| crystal | symmetry | theory | remark | net moment [μB/atom] | experimental value |
|---|---|---|---|---|---|
| BrF$_{2}$Lu | #59 | HSE06+D3 | - | 0.00 | - |
| C$_{3}$NaSn | #164 | r2SCAN+rVV10 | - | 0.00 | - |
| FePa | #63 | DFT-r2SCAN | - | 0.00 | - |
| ZnSO4 | P-43n | DFT-r2SCAN | - | 0.00 | - |
| P2S2I4 | C2/m | optB86b-vdW | - | 0.00 | - |
| La3MgGaS7 | P63 | DFT-HSE06 | - | 0.00 | - |
| Er$_{2}$GaRh$_{3}$ | #166 | DFT-r2SCAN | 4f moments left out | 0.00 | - |
| Cd$_{2}$InKTe$_{4}$ | #121 | DFT-PBE | - | 0.00 | - |
| LiYZnBi2 | P3m1 | DFT-r2SCAN | - | 0.00 | - |
| Cs$_{2}$HgPb | #63 | DFT-HSE06 | - | 0.00 | - |
| SC16 copper monochloride | - | DFT-r2SCAN | - | 0.00 | - |
| NbSe$_{4}$Tl$_{3}$ | #217 | DFT-PBE | - | 0.00 | - |
| Cr$_{2}$CuITe$_{3}$ | #46 | DFT-r2SCAN | - | 0.86 | Cr2CuITe3 (spinel, Fd-3m): saturation moment per atom = 0.586 μB |
| Cl$_{2}$LiSc | #194 | DFT-r2SCAN | - | 0.00 | - |
| BeCl$_{4}$Li$_{2}$ | #121 | DFT-PBE | - | 0.00 | - |
| BHZr | #166 | DFT-PBE | - | 0.00 | - |